Simulation summary

A neutral missing Mg atom (v(Mg)) in MgWPd6 in P4/mmm (32-atom simulation cell, with respect to the elemental phases) was studied in r2SCAN-L (remark: doubtful: it includes the strain energy of another functional's geometry), where its E_f equals 2.5 eV. Within PBEsol+D3(BJ)-ATM, Si replacing In (Si(In)) in Ir3InAl2 in P4/mmm (site fraction 1/4) (remark: doubtful) is found to have a DOS near E_F (about ±0.4 eV) of 0.229 states/eV per atom.